NaCl-type MgO–CaO superlattice with (111) orientation, 3:1 cation layers per repeat, no external stress | DFT-LDA (remark: not checked against measurements) | total energy minus that of 0.75 rock-salt MgO + 0.25 rock-salt CaO: 127.2 meV per formula unit